DFT results

crystal, space group, theory, result
hexagonal GaHg2, P-62m, PBE, mass per unit volume 10.59 g/cc; ⟨dNN⟩ 3.033 angstrom; cell length a 8.313 angstrom; unit cell dimension c 3.702 angstrom; average Hg-site bond length (first coordination sphere) 3.343 angstrom
hexagonal AlC2V, P6_3mc, PET-OMat-S (machine-learned potential), E_f 0.1 eV atom⁻¹